[PBE] orthorhombic calcium hafnate, (100) plane strained biaxially by +1.5%, remaining dimensions unchanged: directionally averaged hole effective mass (harmonic mean) = 0.901 m₀
[PBE+D3(BJ)] ordered In₀.₅Ga₀.₅Se in P-3m1, trigonal, +1.2% (0001) biaxial strain (remark: doubtful: the gap is so narrow that the bands may be inverted): directionally averaged hole effective mass (harmonic mean) = 0.083 m₀